DFT results

compound & space group & case & functional & maximum site-projected spin moment [μB] \\
\hline
ordered VMoS₂Te₁.₅Se₀.₅ & Pm, monoclinic & - & HSE06+D3(BJ) & 1.329 \\
SnMnNa₂Br₆ & R3, rhombohedral & - & MS1 & 4.535 \\
AlFeMgO₄ & Imma, orthorhombic & - & TASK & 4.178 \\
2H-tin disulfide & P3̄m1, trigonal & vanadium on the Sn site, 1/9 substitution & r²SCAN+D3(BJ) & 1.191 \\